DFT results

TaSnS4, 2D sheet by WC -> vacuum work function 5.50 eV
ZrTaAlC (#164), substitutional lead impurity at the aluminum site (Pb_{Al}), Pb doping level: 25% by TPSS -> electronic DOS in a window of about ±0.4 eV centered on the Fermi energy 0.391 states/eV per atom
α-quartz silicon dioxide by r2SCAN meta-GGA -> computed electronic band gap 6.48 eV [experiment: band gap 8.9 eV (hexagonal, direct)]
cubic lanthanum(III) oxide (#206), substitutional yttrium impurity at the lanthanum site (Y_{La}) (site 2 of 2), 1 in every 16 substituted by DFT (PBEsol) -> substitutional energy -0.27 eV
InGaSeTe (R3m), sheet, 3 layers by HSE06@PBE -> computed min. direct gap 0.728 eV
MgLiSn (#216), (110) face, film 9.0 angstroms in thickness by DFT (PBEsol) -> vacuum work function 3.83 eV
ordered Hf0.125Ti0.875Si (#69), neutral titanium monovacancy (V_{Ti}) (site 2 of 4), 32-site supercell, all Δμ = 0 relative to the elemental phases by r2SCAN meta-GGA (remark: doubtful) -> formation energy E_f 1.28 eV
Mg2ZnO3 (#71), (010) face, film 8.5 angstroms in thickness by PBE0@PBE -> VBM depth below vacuum 6.84 eV
In3GaAl2Sb6 (#8), substitutional cadmium impurity at the indium site (Cd_{In}) (site 2 of 3), Cd doping level: 16.7% by RPBE -> computed occupied-unoccupied gap 0.000 eV
TaMoS2Se2 (#187), substitutional bismuth impurity at the sulfur site (Bi_{S}), 1 in every 8 substituted by PBE+D3(BJ) -> a 3.263 Å, cell length c 12.85 Å, average of the 3 shortest interatomic distances from the doping site 3.022 Å, volume change per atom 2.731 %
NaPSe2 (#12), neutral selenium monovacancy (V_{Se}) (5-fold site), 32-site supercell, all Δμ = 0 relative to the elemental phases by RPBE (remark: doubtful: it includes the strain energy of another functional's geometry) -> formation energy E_f 1.40 eV
ordered Sn0.2Si0.8 (#12) by DFT (PBEsol) -> volume per atom 22.5 Å³ per atom
SnGe2S3Se3 (#157) by r²SCAN+D3(BJ)-ATM (remark: doubtful) -> orientationally averaged effective hole mass (harmonic average) 0.567 m₀
SnGeSc2Te5 (#8) by PET-MAD-S 1.6 (machine-learned potential) -> enthalpy of formation -0.82 eV per atom
CuAu-ordered In0.5Ga0.5Sb by DFT (PBEsol) -> volume per atom 31.6 Å³ per atom
InGaS2, sheet by HSE06 hybrid DFT (remark: doubtful) -> VBM depth below vacuum 7.10 eV